Computed values

Crystal, Symmetry, System, Theory, net spin magnetic moment per cell [μ_B], Maximum site-projected spin moment [μ_B]
MnB2GeO6, R-3, "neutral manganese-site vacancy (V_Mn), cell size N_atoms = 40", PBEsol, 13, 3.771
NaLi2H3N2, Pm, "substitutional carbon on the nitrogen site (C_N) (4-fold site), 1 of 8 replaced", r²SCAN, 1, 0.189